DFT results

According to r2SCAN+rVV10, a shorted thin-film capacitor of wurtzite-structured Ga0.67Sc0.33N(0001) with Nb-terminated NbN(111) as top and bottom electrodes (film thickness 8 cation layers, ordered zigzag chains of the minor cation, B1-NbN constrained to the film's in-plane lattice, abrupt junctions, one domain, polarization towards the junction considered) (remark: not checked against measurements; the electrode is strained by up to 6.2%) has an areal density of contacts from the film's Sc to the electrode's Nb of 10.6 per nm², a shortest length of contacts from the film's Sc to the electrode's Nb of 3.10 Å and a mean length of contacts from the film's Sc to the electrode's Nb of 3.18 Å.